Relaxed structures from a DFT study of an O vacancy near the interface of nitrided SiO2 on 4H-SiC(11-20)

They can include metastable forms and reference structures, such as a clean host or a free molecule. Learned potentials proposed many of the starting structures, and made any amorphous part.

A periodic cell (C68H4N12O59Si107, charge +2), relaxed in r2SCAN:
250
Lattice="10.6618 0 0 0 10.0772 0 0.2082 1.0451 27.3764" pbc="T T T"
Si 2.636 0.198 0.603
C 2.728 2.165 0.581
Si 0.955 2.92 0.645
Si 8.019 0.447 0.719
Si 9.947 5.419 0.689
Si 6.21 7.852 0.707
C 6.307 9.728 0.703
Si 6.273 2.897 0.801
Si 4.591 5.329 0.79
Si 0.936 7.872 0.789
N 7.858 2.194 0.925
N 6.214 4.649 0.916
N 0.876 4.682 0.867
N 4.631 7.081 0.914
N 10.006 7.171 0.907
N 1.005 9.638 0.861
C 0.044 2.171 2.147
C 8.934 4.712 2.141
C 3.62 9.702 2.142
Si 0.076 0.282 2.176
Si 5.379 0.306 2.206
Si 3.586 2.787 2.217
Si 8.914 2.822 2.188
C 3.583 4.686 2.235
Si 1.819 5.317 2.213
Si 7.166 5.331 2.211
C 1.875 7.197 2.243
C 7.204 7.218 2.168
Si 3.648 7.797 2.215
Si 8.978 7.844 2.185
C 8.962 9.747 2.16
C 5.351 2.19 2.267
Si 2.72 0.268 3.72
Si 8.069 0.299 3.739
C 2.696 2.167 3.749
Si 0.919 2.801 3.732
Si 9.821 5.334 3.734
Si 6.297 7.849 3.741
C 6.286 9.741 3.748
C 8.065 2.2 3.77
Si 6.273 2.817 3.781
C 0.933 4.693 3.764
C 6.283 4.71 3.779
Si 4.493 5.324 3.771
C 4.516 7.225 3.781
C 9.828 7.235 3.764
Si 0.956 7.844 3.765
C 0.938 9.737 3.756
Si 0.058 0.295 5.29
Si 5.393 0.295 5.287
C 0.05 2.188 5.296
C 5.381 2.19 5.322
Si 3.6 2.806 5.289
Si 8.938 2.817 5.301
C 3.602 4.695 5.309
C 8.936 4.707 5.291
Si 1.824 5.328 5.291
Si 7.162 5.339 5.3
C 1.839 7.225 5.306
C 7.171 7.234 5.297
Si 3.617 7.852 5.296
Si 8.946 7.857 5.292
C 3.613 9.741 5.286
C 8.942 9.745 5.296
Si 2.72 0.3 6.825
Si 8.052 0.304 6.83
Si 0.939 2.817 6.827
Si 6.27 2.822 6.85
C 0.938 4.705 6.84
C 6.27 4.71 6.849
Si 4.493 5.337 6.831
Si 9.827 5.342 6.82
C 4.5 7.233 6.846
C 9.831 7.236 6.84
Si 0.946 7.858 6.825
Si 6.275 7.861 6.823
C 0.944 9.746 6.847
C 6.273 9.75 6.848
C 2.717 2.193 6.85
C 8.047 2.198 6.856
C 5.38 2.204 8.415
C 10.713 2.198 8.386
Si 3.603 2.825 8.382
Si 8.935 2.825 8.38
C 3.603 4.712 8.381
C 8.935 4.713 8.374
Si 1.827 5.343 8.359
Si 7.161 5.347 8.365
C 1.835 7.237 8.367
C 7.164 7.243 8.373
Si 3.609 7.863 8.365
Si 8.941 7.865 8.361
C 3.607 9.753 8.388
C 8.938 9.754 8.388
Si 5.383 10.387 8.378
Si 10.717 10.383 8.378
C 8.043 2.207 9.948
Si 0.932 2.824 9.914
Si 6.271 2.835 9.94
C 0.937 4.711 9.909
C 6.268 4.72 9.921
Si 9.824 5.347 9.894
Si 4.496 5.35 9.896
C 4.506 7.247 9.918
C 9.834 7.243 9.905
Si 0.951 7.864 9.885
Si 6.278 7.878 9.892
C 0.944 9.754 9.944
C 6.271 9.768 9.941
Si 2.72 10.385 9.922
Si 8.052 10.392 9.919
C 2.716 2.203 9.953
Si 1.83 5.339 11.421
Si 7.16 5.375 11.421
C 1.845 7.246 11.416
C 7.174 7.269 11.43
Si 3.622 7.871 11.437
Si 8.961 7.881 11.426
C 10.711 2.202 11.472
Si 3.594 2.839 11.478
Si 8.924 2.826 11.476
C 3.617 4.724 11.451
C 8.923 4.717 11.451
C 3.612 9.767 11.494
C 8.931 9.773 11.479
Si 5.391 10.398 11.472
Si 10.714 10.384 11.48
C 5.378 2.22 11.552
Si 9.853 5.361 12.937
Si 0.964 7.873 12.938
Si 0.894 2.787 13.029
Si 6.285 2.913 13.044
C 0.93 4.688 12.974
C 6.281 4.78 13.013
Si 4.474 5.376 12.977
C 4.545 7.247 13.017
C 9.874 7.25 12.96
Si 6.327 7.833 12.987
C 6.306 9.761 13.047
Si 2.697 10.383 13.023
C 2.699 2.197 13.095
C 8.022 2.209 13.095
C 0.943 9.754 13.084
Si 8.097 10.381 13.054
N 1.936 7.181 14.219
N 3.452 4.75 14.323
N 7.335 7.211 14.303
N 10.604 2.072 14.366
Si 1.82 5.461 14.401
Si 7.312 5.469 14.415
N 9.02 9.663 14.404
Si 3.552 3.03 14.491
C 9.033 4.747 14.523
Si 3.516 7.799 14.451
Si 8.958 7.897 14.454
C 3.584 9.688 14.539
Si 5.344 10.142 14.539
N 5.304 2.628 14.624
Si 9.035 2.849 14.556
Si 10.632 10.388 14.595
H 3.081 10.018 15.455
H 8.442 2.39 15.834
O 6.569 4.947 15.805
O 0.914 5.227 15.755
O 4.008 7.062 15.818
O 9.652 7.185 15.765
O 6.068 9.591 15.83
Si 9.965 5.571 15.922
O 3.131 2.734 16.067
Si 5.708 3.646 16.092
O 0.551 9.924 16.073
O 4.444 4.707 17.115
O 6.22 2.628 17.201
Si 4.435 6.58 17.264
O 9.436 5.077 17.36
Si 6.209 9.122 17.375
Si 3.281 3.446 17.529
O 5.696 7.57 17.605
O 7.768 9.296 17.652
Si 0.735 9.867 17.708
O 2.09 9.05 18.133
O 0.872 1.329 18.178
O 1.881 3.768 18.184
O 5.416 10.306 18.169
O 3.338 6.748 18.413
Si 5.554 1.816 18.472
O 4.074 2.476 18.538
O 10.174 9.158 18.509
Si 9.764 4.906 18.937
Si 0.967 2.681 19.046
Si 8.637 9.208 19.019
O 10.174 3.359 19.203
Si 2.814 8.085 19.245
O 0.36 5.862 19.298
O 7.996 7.915 19.738
O 6.418 2.112 19.777
O 8.532 5.363 19.889
O 4.12 8.724 19.941
O 8.402 10.482 19.981
O 1.696 2.427 20.438
O 1.798 7.665 20.42
Si 0.642 6.588 20.725
Si 7.205 1.117 20.82
Si 8.427 6.749 20.769
O 9.909 7.235 21.237
O 3.615 10.875 21.25
Si 4.555 9.564 21.278
O 6.105 10.07 21.251
Si 2.397 1.74 21.714
O 1.035 5.52 21.862
O 7.885 1.978 21.994
O 7.425 6.589 22.004
O 1.255 0.891 22.487
O 9.59 4.056 22.542
O 4.298 8.614 22.55
O 2.979 2.874 22.711
O 6.918 4.201 22.907
Si 8.227 3.241 22.968
Si 10.812 4.986 23.124
Si 6.803 5.774 23.291
O 5.279 6.31 23.548
Si 4.946 7.891 23.852
O 10.223 6.19 24.005
O 6.417 8.502 24.047
O 1.196 4.262 24.086
Si 1.067 10.771 24.09
Si 2.424 3.24 24.195
O 10.168 10.739 24.427
O 8.53 2.738 24.478
O 1.897 9.48 24.545
O 7.697 5.931 24.64
O 1.773 1.926 24.867
O 8.913 8.187 24.986
O 7.604 10.474 24.993
O 3.612 3.776 25.119
Si 9.116 6.586 25.101
Si 8.903 1.327 25.169
O 4.042 8.232 25.157
Si 7.472 8.89 25.186
Si 2.865 9.154 25.803
Si 4.051 4.03 26.646
O 9.528 6.119 26.596
O 6.957 8.405 26.635
O 3.396 10.489 26.632
O 9.16 1.378 26.758
H 0.426 3.649 26.783
O 1.911 8.361 26.841
O 5.604 3.512 26.853
O 4.116 5.659 26.861
H 5.97 1.044 27.192

A periodic cell (C68H4N12O59Si107), relaxed in r2SCAN:
250
Lattice="10.6618 0 0 0 10.0772 0 0.2082 1.0451 27.3764" pbc="T T T"
Si 2.622 0.148 0.586
C 2.713 2.108 0.55
Si 0.937 2.857 0.624
Si 8.007 0.377 0.713
Si 9.938 5.363 0.67
Si 6.188 7.794 0.7
C 6.292 9.667 0.692
Si 6.257 2.829 0.776
N 0.863 4.62 0.842
Si 4.576 5.263 0.769
Si 0.922 7.82 0.754
N 0.993 9.583 0.84
N 7.843 2.127 0.899
N 6.2 4.582 0.89
N 4.613 7.015 0.896
N 9.996 7.114 0.889
C 0.028 2.104 2.122
C 8.92 4.644 2.114
C 7.191 7.148 2.145
C 3.605 9.635 2.117
C 8.949 9.676 2.147
Si 0.062 0.215 2.16
Si 5.363 0.24 2.19
C 5.334 2.123 2.237
Si 3.569 2.721 2.192
Si 8.899 2.753 2.166
C 3.568 4.618 2.211
Si 1.805 5.249 2.193
Si 7.151 5.261 2.19
C 1.86 7.13 2.205
Si 3.632 7.729 2.197
Si 8.966 7.775 2.171
Si 2.704 0.193 3.701
Si 8.054 0.223 3.724
C 2.679 2.093 3.718
C 8.049 2.126 3.741
Si 0.903 2.727 3.712
C 0.919 4.62 3.739
Si 9.806 5.258 3.717
C 9.814 7.159 3.741
Si 0.942 7.769 3.743
Si 6.282 7.774 3.725
C 0.923 9.662 3.731
C 6.27 9.666 3.721
Si 6.256 2.742 3.755
C 6.269 4.636 3.751
Si 4.478 5.249 3.754
C 4.5 7.15 3.758
Si 0.043 0.213 5.274
Si 5.377 0.213 5.265
C 5.364 2.108 5.281
C 10.695 2.107 5.266
Si 3.582 2.724 5.268
Si 8.921 2.735 5.281
C 3.586 4.614 5.283
C 8.921 4.625 5.266
Si 1.808 5.247 5.277
Si 7.146 5.257 5.283
C 1.823 7.144 5.279
C 7.157 7.152 5.27
Si 3.602 7.77 5.283
Si 8.932 7.774 5.277
C 3.596 9.659 5.258
C 8.928 9.663 5.27
C 2.698 2.105 6.814
C 8.029 2.11 6.821
Si 0.921 2.729 6.81
Si 6.251 2.733 6.817
C 0.922 4.618 6.816
C 6.254 4.623 6.819
Si 4.476 5.249 6.82
Si 9.81 5.253 6.81
C 4.483 7.146 6.823
C 9.816 7.147 6.815
Si 0.931 7.769 6.813
Si 6.26 7.772 6.808
C 0.928 9.658 6.82
C 6.258 9.66 6.808
Si 2.704 10.289 6.808
Si 8.036 10.292 6.811
C 5.36 2.108 8.349
C 1.817 7.144 8.347
C 7.149 7.146 8.343
Si 8.925 7.769 8.349
Si 5.368 10.291 8.346
C 10.694 2.104 8.351
Si 3.584 2.729 8.36
Si 8.916 2.729 8.361
C 3.584 4.619 8.357
C 8.917 4.618 8.351
Si 1.808 5.248 8.353
Si 7.142 5.253 8.353
Si 3.593 7.769 8.359
C 3.59 9.659 8.355
C 8.924 9.658 8.353
Si 10.7 10.288 8.364
C 2.691 2.104 9.909
C 8.022 2.106 9.904
Si 0.911 2.723 9.897
Si 6.244 2.732 9.884
C 0.915 4.612 9.89
C 6.249 4.621 9.888
Si 4.474 5.25 9.893
Si 9.8 5.245 9.894
C 4.486 7.147 9.901
C 9.816 7.141 9.883
Si 0.932 7.764 9.883
Si 6.263 7.77 9.881
C 0.926 9.654 9.916
C 6.257 9.658 9.88
Si 2.703 10.285 9.906
Si 8.035 10.288 9.894
C 5.359 2.114 11.416
C 10.684 2.098 11.435
C 3.59 4.623 11.434
C 8.899 4.609 11.44
Si 1.804 5.236 11.423
Si 7.125 5.254 11.427
C 1.823 7.143 11.408
C 7.152 7.152 11.413
Si 3.605 7.767 11.445
Si 8.939 7.768 11.418
C 8.918 9.661 11.438
Si 5.378 10.29 11.416
Si 3.57 2.73 11.455
Si 8.899 2.715 11.456
C 3.59 9.663 11.457
Si 10.697 10.278 11.47
C 2.645 2.109 13.046
C 7.997 2.095 13.034
Si 0.866 2.689 13.007
Si 6.229 2.736 12.969
C 0.899 4.591 12.97
C 6.238 4.626 12.994
Si 4.455 5.257 12.992
Si 9.807 5.251 12.958
C 4.526 7.138 13.013
C 9.856 7.139 12.95
Si 0.963 7.757 12.962
Si 6.293 7.764 12.976
C 6.273 9.66 12.964
Si 2.687 10.297 13.012
Si 8.051 10.268 13.009
C 0.928 9.645 13.073
N 5.208 2.103 14.249
N 1.976 7.068 14.224
N 10.547 1.979 14.318
N 3.468 4.598 14.324
N 7.29 7.103 14.282
N 8.989 9.551 14.348
Si 1.846 5.335 14.402
Si 8.908 7.787 14.432
Si 5.328 10.418 14.39
Si 8.962 2.734 14.537
Si 3.63 2.84 14.47
Si 7.185 5.338 14.462
Si 3.552 7.768 14.479
C 3.631 9.637 14.497
C 8.952 4.639 14.555
Si 10.581 10.304 14.561
H 3.116 9.998 15.399
O 6.3 10.09 15.629
O 6.3 4.867 15.733
O 0.884 5.121 15.719
O 9.627 7.091 15.736
H 8.382 2.228 15.801
Si 9.948 5.48 15.913
O 4.089 7.175 15.899
O 3.184 2.521 16.018
O 0.454 9.899 16.072
Si 5.536 4.718 17.144
Si 6.409 9.823 17.189
Si 3.522 3.382 17.39
O 9.52 5.066 17.415
Si 4.543 7.377 17.435
O 7.873 9.28 17.54
O 5.253 8.8 17.621
Si 0.606 10.062 17.696
O 5.542 6.182 17.832
O 6.295 1.115 17.979
O 0.563 1.565 18.009
O 2.085 3.731 18.077
O 6.456 3.744 18.069
O 2.018 9.498 18.254
O 3.29 7.283 18.446
O 4.221 2.464 18.564
O 10.156 9.278 18.592
Si 5.83 2.421 18.752
Si 1.099 2.764 18.945
Si 9.905 5.056 18.982
Si 8.587 9.295 18.991
O 0.419 6.14 19.289
Si 2.74 8.519 19.328
O 10.454 3.598 19.401
O 7.955 8.009 19.745
O 8.654 5.471 19.935
O 8.286 10.581 19.94
O 4.008 9.245 20.021
O 1.88 2.188 20.235
O 6.345 2.34 20.265
O 1.767 7.982 20.512
Si 0.658 6.837 20.738
Si 8.449 6.864 20.765
Si 7.237 1.186 20.976
O 9.898 7.423 21.263
Si 4.589 9.74 21.444
O 6.173 10.12 21.449
Si 2.385 1.828 21.709
O 3.759 0.997 21.785
O 1.043 5.725 21.862
O 7.451 6.635 22.007
O 8.092 1.933 22.137
O 1.195 0.983 22.432
O 4.317 8.558 22.514
O 2.706 3.145 22.602
O 9.715 4.099 22.637
O 7.034 4.211 22.909
Si 8.354 3.267 23.031
Si 0.207 5.155 23.136
Si 6.849 5.786 23.267
O 5.311 6.286 23.543
Si 4.942 7.863 23.828
O 10.199 6.352 23.964
Si 1.031 10.846 24.029
O 6.391 8.518 24.053
Si 2.346 3.381 24.161
O 1.255 4.554 24.199
O 10.143 10.72 24.408
O 1.913 9.586 24.492
O 8.596 2.786 24.569
O 7.702 5.973 24.64
O 1.651 2.061 24.785
O 8.893 8.246 25.036
O 7.57 10.51 24.996
O 3.623 3.719 25.074
Si 9.107 6.646 25.097
O 3.997 8.203 25.113
Si 8.903 1.323 25.177
Si 7.437 8.922 25.187
Si 2.839 9.158 25.745
Si 4.04 3.969 26.609
O 9.532 6.104 26.564
O 6.911 8.384 26.613
O 3.382 10.471 26.6
O 9.169 1.294 26.768
O 5.591 3.448 26.824
H 0.401 3.593 26.765
O 4.104 5.597 26.836
O 1.869 8.356 26.768
H 5.96 11.058 27.178

A periodic cell (C68H4N12O59Si107, charge +1, net moment 1 μB), relaxed in r2SCAN:
250
Lattice="10.6618 0 0 0 10.0772 0 0.2082 1.0451 27.3764" pbc="T T T"
Si 2.639 0.197 0.607
C 2.729 2.166 0.586
Si 8.018 0.452 0.719
Si 0.955 2.921 0.652
Si 9.948 5.418 0.693
Si 6.211 7.852 0.711
C 6.308 9.729 0.703
Si 6.271 2.9 0.805
Si 4.592 5.331 0.795
Si 0.938 7.872 0.793
N 7.857 2.198 0.927
N 0.877 4.684 0.868
N 6.215 4.652 0.918
N 4.631 7.084 0.916
N 10.008 7.171 0.905
N 1.006 9.638 0.861
C 0.045 2.173 2.149
C 8.935 4.714 2.143
C 3.622 9.704 2.144
Si 0.079 0.283 2.18
Si 5.381 0.307 2.211
Si 3.587 2.789 2.224
Si 8.915 2.824 2.194
C 3.585 4.688 2.238
Si 1.82 5.319 2.218
Si 7.167 5.333 2.216
C 1.877 7.199 2.244
C 7.206 7.22 2.168
Si 3.651 7.8 2.22
Si 8.981 7.846 2.188
C 8.964 9.75 2.157
C 5.352 2.192 2.27
Si 2.722 0.271 3.727
Si 8.072 0.302 3.744
Si 0.921 2.804 3.739
Si 9.822 5.337 3.74
Si 6.3 7.852 3.746
C 6.288 9.745 3.749
C 2.697 2.171 3.753
C 8.067 2.204 3.773
Si 6.274 2.819 3.788
C 0.935 4.697 3.766
C 6.286 4.714 3.78
Si 4.495 5.327 3.778
C 4.519 7.228 3.783
C 9.831 7.239 3.763
Si 0.959 7.847 3.77
C 0.94 9.74 3.757
Si 0.062 0.299 5.297
Si 5.396 0.299 5.296
C 0.052 2.193 5.299
C 5.384 2.194 5.327
Si 3.602 2.81 5.299
Si 8.94 2.821 5.309
C 3.604 4.7 5.311
C 8.939 4.711 5.292
Si 1.827 5.332 5.298
Si 7.164 5.343 5.307
C 1.842 7.23 5.306
C 7.175 7.238 5.295
Si 3.621 7.856 5.304
Si 8.949 7.861 5.296
C 3.616 9.745 5.288
C 8.945 9.749 5.296
Si 2.725 0.304 6.836
Si 8.056 0.309 6.838
Si 0.942 2.822 6.837
C 0.942 4.71 6.841
C 6.274 4.714 6.85
Si 4.497 5.342 6.84
Si 9.83 5.346 6.828
C 4.504 7.239 6.847
C 9.836 7.241 6.838
Si 0.951 7.863 6.832
Si 6.28 7.866 6.828
C 0.948 9.752 6.848
C 6.277 9.756 6.849
C 2.721 2.198 6.854
C 8.05 2.203 6.859
Si 6.273 2.826 6.863
C 5.384 2.21 8.424
C 10.716 2.205 8.389
Si 3.607 2.831 8.395
Si 8.937 2.831 8.392
C 3.607 4.719 8.383
C 8.938 4.719 8.374
Si 1.832 5.35 8.367
Si 7.163 5.352 8.373
C 1.841 7.244 8.366
C 7.169 7.249 8.366
Si 3.616 7.87 8.376
Si 8.947 7.87 8.366
C 3.613 9.76 8.391
C 8.944 9.76 8.388
Si 5.389 10.393 8.391
Si 10.723 10.389 8.388
Si 0.937 2.832 9.924
C 0.942 4.719 9.909
C 6.271 4.723 9.92
Si 4.501 5.357 9.906
Si 9.829 5.353 9.901
C 9.844 7.25 9.901
C 4.513 7.255 9.921
Si 0.959 7.873 9.891
Si 6.286 7.888 9.893
C 0.953 9.763 9.945
C 6.275 9.779 9.943
Si 2.731 10.392 9.938
Si 8.057 10.398 9.929
C 2.721 2.211 9.957
C 8.046 2.213 9.953
Si 6.272 2.838 9.966
C 8.926 4.722 11.447
Si 1.836 5.349 11.428
Si 7.167 5.389 11.418
C 1.855 7.256 11.414
C 7.189 7.266 11.403
Si 8.966 7.891 11.424
C 10.714 2.212 11.476
Si 3.602 2.844 11.494
Si 8.921 2.831 11.493
C 3.622 4.732 11.451
Si 3.632 7.884 11.453
C 3.621 9.778 11.499
C 8.943 9.784 11.477
Si 5.408 10.394 11.51
Si 10.723 10.396 11.489
C 5.385 2.228 11.58
Si 9.852 5.371 12.933
C 9.89 7.262 12.948
Si 0.975 7.894 12.938
Si 0.908 2.797 13.035
C 0.921 4.699 12.969
C 6.294 4.818 12.999
Si 4.472 5.401 12.985
C 4.547 7.258 13.023
Si 6.339 7.839 12.963
C 6.323 9.709 13.031
C 2.717 2.219 13.102
C 8.01 2.217 13.107
Si 6.267 2.955 13.096
C 0.957 9.774 13.081
Si 2.731 10.392 13.056
Si 8.075 10.38 13.056
N 1.924 7.206 14.221
N 7.376 7.208 14.245
N 3.408 4.815 14.305
N 10.609 2.082 14.362
Si 1.8 5.495 14.392
Si 7.321 5.494 14.411
Si 8.967 7.908 14.438
N 9.026 9.673 14.399
Si 3.556 3.102 14.492
C 9.035 4.75 14.52
Si 3.516 7.817 14.474
C 3.606 9.667 14.539
N 5.283 2.92 14.646
Si 9.037 2.853 14.556
Si 5.424 10.108 14.626
Si 10.635 10.399 14.583
H 3.11 10.031 15.448
O 6.013 9.069 15.742
H 8.462 2.397 15.843
O 0.905 5.243 15.755
O 9.647 7.193 15.759
O 6.608 5.068 15.854
Si 9.959 5.58 15.914
O 3.964 7.064 15.862
O 3.021 2.775 16.022
Si 5.729 3.764 16.095
O 0.541 9.938 16.072
O 4.428 4.7 17.118
O 6.245 2.705 17.179
Si 4.394 6.544 17.29
Si 6.204 8.964 17.318
O 9.44 5.089 17.363
Si 3.26 3.415 17.487
O 7.761 9.191 17.619
O 5.676 7.448 17.737
Si 0.724 9.87 17.698
O 5.457 10.27 17.989
O 2.07 9.048 18.137
O 0.862 1.325 18.195
O 1.899 3.765 18.216
Si 5.562 1.771 18.345
O 4.059 2.387 18.432
O 3.28 6.722 18.433
O 10.166 9.153 18.5
Si 9.767 4.911 18.933
Si 8.623 9.183 18.984
Si 0.972 2.68 19.052
O 10.182 3.368 19.213
Si 2.791 8.078 19.238
O 0.358 5.872 19.306
O 6.362 2.05 19.705
O 8.003 7.914 19.765
O 8.538 5.358 19.898
O 4.101 8.739 19.919
O 8.376 10.476 19.922
O 1.791 7.677 20.442
O 1.691 2.42 20.452
Si 0.643 6.588 20.734
Si 7.174 1.103 20.757
Si 8.431 6.741 20.778
O 6.099 10.05 21.238
O 9.91 7.218 21.266
Si 4.548 9.552 21.263
O 3.61 10.864 21.278
Si 2.393 1.733 21.721
O 7.854 1.984 21.926
O 1.039 5.511 21.867
O 7.426 6.577 22.015
O 1.246 0.892 22.499
O 9.578 4.045 22.518
O 4.301 8.59 22.534
O 2.978 2.864 22.725
Si 8.213 3.221 22.924
O 6.907 4.188 22.9
Si 10.8 4.969 23.112
Si 6.799 5.759 23.291
O 5.274 6.296 23.552
Si 4.942 7.879 23.842
O 10.211 6.164 24.006
O 6.414 8.486 24.046
O 1.171 4.234 24.082
Si 1.067 10.763 24.099
Si 2.413 3.231 24.202
O 8.521 2.705 24.43
O 10.17 10.716 24.441
O 1.903 9.474 24.546
O 7.687 5.909 24.647
O 1.772 1.916 24.882
O 8.906 8.166 24.983
O 7.602 10.456 24.989
O 3.594 3.783 25.127
Si 9.107 6.565 25.102
Si 8.896 1.315 25.157
O 4.043 8.227 25.151
Si 7.468 8.873 25.185
Si 2.871 9.15 25.805
O 9.526 6.112 26.599
O 6.955 8.4 26.637
O 3.401 10.485 26.635
O 9.146 1.394 26.746
Si 4.047 4.034 26.652
H 0.431 3.651 26.786
O 1.914 8.36 26.843
O 5.601 3.517 26.855
O 4.115 5.663 26.864
H 5.969 1.045 27.193

A periodic cell (C68H4N12O59Si107), relaxed in r2SCAN:
250
Lattice="10.6618 0 0 0 10.0772 0 0.2082 1.0451 27.3764" pbc="T T T"
Si 2.643 0.185 0.602
C 2.731 2.146 0.573
Si 0.957 2.896 0.64
Si 8.029 0.425 0.713
Si 9.956 5.4 0.675
Si 6.213 7.832 0.713
C 6.314 9.707 0.706
Si 6.273 2.871 0.795
Si 4.595 5.304 0.785
Si 0.947 7.854 0.777
N 7.857 2.172 0.921
N 6.217 4.623 0.909
N 0.881 4.658 0.859
N 4.637 7.056 0.913
N 10.019 7.15 0.904
N 1.014 9.618 0.859
C 0.047 2.143 2.139
C 8.94 4.684 2.127
C 3.626 9.674 2.137
Si 0.082 0.253 2.175
Si 5.385 0.278 2.207
Si 3.588 2.759 2.211
Si 8.917 2.794 2.183
C 3.588 4.657 2.228
Si 1.824 5.288 2.208
Si 7.171 5.301 2.206
C 1.881 7.168 2.231
C 7.211 7.188 2.164
Si 3.654 7.768 2.213
Si 8.987 7.815 2.183
C 8.969 9.718 2.154
C 5.353 2.162 2.26
Si 2.725 0.232 3.719
Si 8.075 0.263 3.737
C 2.699 2.132 3.738
Si 0.922 2.766 3.728
Si 9.825 5.298 3.729
Si 6.303 7.813 3.742
C 0.943 9.701 3.749
C 6.292 9.706 3.743
C 8.069 2.165 3.761
Si 6.276 2.781 3.777
C 0.938 4.659 3.755
C 6.289 4.675 3.77
Si 4.498 5.288 3.769
C 4.522 7.19 3.775
C 9.834 7.2 3.757
Si 0.962 7.808 3.761
Si 0.064 0.252 5.291
Si 5.398 0.252 5.289
C 0.053 2.146 5.285
C 5.385 2.147 5.31
Si 3.603 2.763 5.285
Si 8.941 2.775 5.298
C 3.607 4.653 5.298
C 8.942 4.665 5.28
Si 1.829 5.286 5.29
Si 7.167 5.296 5.299
C 1.844 7.183 5.298
C 7.177 7.192 5.291
Si 3.623 7.809 5.298
Si 8.952 7.814 5.293
C 3.618 9.698 5.278
C 8.947 9.703 5.288
C 2.72 2.143 6.832
C 8.05 2.149 6.843
Si 0.942 2.768 6.825
Si 6.273 2.772 6.847
C 0.943 4.657 6.83
C 6.275 4.661 6.839
Si 4.497 5.288 6.832
Si 9.832 5.293 6.821
C 4.505 7.184 6.839
C 9.836 7.187 6.832
Si 0.952 7.808 6.829
Si 6.281 7.811 6.829
C 0.949 9.697 6.839
C 6.278 9.701 6.839
Si 2.725 10.327 6.827
Si 8.057 10.332 6.832
C 5.383 2.147 8.395
C 10.714 2.142 8.369
Si 3.605 2.768 8.374
Si 8.937 2.77 8.379
C 3.607 4.657 8.368
C 8.939 4.658 8.363
Si 1.831 5.288 8.362
Si 7.165 5.292 8.368
C 1.84 7.182 8.361
C 7.17 7.188 8.368
Si 3.616 7.806 8.374
Si 8.947 7.809 8.367
C 3.612 9.696 8.377
C 8.943 9.699 8.378
Si 5.388 10.33 8.382
Si 10.722 10.326 8.383
C 2.716 2.138 9.92
C 8.043 2.146 9.931
Si 0.934 2.762 9.908
Si 6.27 2.772 9.934
C 0.939 4.65 9.898
C 6.273 4.66 9.907
Si 4.499 5.29 9.899
Si 9.825 5.286 9.899
C 4.511 7.184 9.913
C 9.838 7.183 9.9
Si 0.957 7.801 9.898
Si 6.283 7.813 9.907
C 0.948 9.692 9.937
C 6.276 9.704 9.931
Si 2.727 10.318 9.927
Si 8.056 10.329 9.923
C 10.704 2.134 11.446
C 3.622 4.656 11.431
C 8.922 4.654 11.442
Si 1.837 5.273 11.426
Si 7.151 5.307 11.432
C 1.851 7.178 11.415
C 7.173 7.206 11.443
Si 8.964 7.813 11.438
C 5.376 2.147 11.511
Si 3.589 2.77 11.456
Si 8.921 2.761 11.473
Si 3.634 7.793 11.463
C 3.618 9.689 11.479
C 8.934 9.706 11.469
Si 5.397 10.321 11.482
Si 10.72 10.313 11.492
Si 9.865 5.296 12.937
C 2.685 2.112 13.005
Si 0.896 2.719 13.004
Si 6.272 2.815 13.021
C 0.937 4.624 12.961
C 6.268 4.682 13
Si 4.466 5.292 12.997
C 4.545 7.167 13.021
C 9.889 7.182 12.955
Si 0.997 7.793 12.971
Si 6.307 7.788 13.022
Si 2.715 10.299 13.029
C 8.021 2.141 13.074
C 0.953 9.677 13.086
C 6.29 9.718 13.068
Si 8.081 10.309 13.052
N 1.993 7.108 14.227
N 10.596 2 14.321
N 3.431 4.599 14.274
N 7.333 7.12 14.306
Si 1.857 5.39 14.408
Si 7.3 5.364 14.42
N 9.018 9.586 14.377
Si 9.039 2.787 14.542
Si 3.481 2.867 14.472
C 9.048 4.683 14.507
Si 8.951 7.821 14.45
C 3.641 9.656 14.533
N 5.274 2.337 14.568
Si 3.602 7.738 14.561
Si 10.625 10.322 14.593
Si 5.339 10.384 14.55
H 3.096 9.988 15.426
O 6.613 4.665 15.715
O 0.917 5.143 15.73
O 9.673 7.123 15.746
H 8.457 2.306 15.812
O 2.777 2.285 15.852
Si 9.985 5.51 15.908
O 4.153 7.035 15.865
O 6.17 10.124 15.874
Si 5.734 3.42 16.129
O 0.497 9.879 16.083
O 4.326 3.961 16.68
O 6.405 2.556 17.293
Si 3.196 2.986 17.299
Si 6.407 9.413 17.315
O 9.486 5.052 17.366
Si 4.801 6.628 17.468
O 5.777 8.005 17.49
O 8.006 9.468 17.519
Si 0.682 9.932 17.723
O 1.919 3.587 18.045
O 0.545 1.414 18.11
O 2.118 9.378 18.2
O 3.406 7.1 18.34
O 4.024 2.122 18.395
O 5.801 10.379 18.453
Si 5.626 1.877 18.563
O 10.237 9.145 18.62
Si 9.819 5.016 18.948
Si 0.931 2.692 18.997
Si 8.67 9.341 18.986
Si 2.873 8.309 19.207
O 10.246 3.506 19.337
O 0.41 5.993 19.265
O 7.975 8.082 19.734
O 6.331 2.316 19.945
O 8.579 5.508 19.871
O 8.383 10.642 19.92
O 4.109 9.011 19.986
O 1.732 2.312 20.329
O 1.83 7.853 20.391
Si 0.694 6.763 20.67
Si 8.453 6.902 20.72
Si 7.22 1.252 20.831
O 9.939 7.379 21.191
Si 4.617 9.714 21.333
O 6.178 10.194 21.368
O 3.73 0.974 21.495
Si 2.389 1.815 21.699
O 1.064 5.691 21.842
O 7.994 2.062 22.004
O 7.483 6.7 21.993
O 1.247 0.949 22.469
O 9.674 4.15 22.593
O 4.341 8.683 22.553
O 2.817 3.059 22.651
O 6.996 4.285 22.896
Si 8.305 3.325 22.969
Si 0.205 5.153 23.107
Si 6.858 5.862 23.247
O 5.323 6.364 23.527
Si 4.968 7.939 23.829
O 10.243 6.355 23.973
O 1.236 4.487 24.149
O 6.433 8.553 24.066
Si 1.051 10.844 24.062
Si 2.371 3.359 24.172
O 10.153 10.764 24.41
O 8.563 2.8 24.493
O 1.899 9.573 24.547
O 7.726 6.021 24.623
O 1.692 2.045 24.826
O 8.934 8.274 25.045
O 7.588 10.536 25.025
O 3.617 3.764 25.102
Si 9.139 6.67 25.089
O 4.038 8.254 25.135
Si 8.907 1.374 25.162
Si 7.476 8.946 25.203
Si 2.867 9.181 25.776
Si 4.052 4.01 26.628
O 9.551 6.137 26.57
O 6.952 8.413 26.635
O 3.404 10.504 26.623
O 9.179 1.385 26.757
O 5.603 3.489 26.847
H 0.425 3.631 26.779
O 1.92 8.372 26.816
O 4.12 5.638 26.855
H 5.975 11.095 27.194
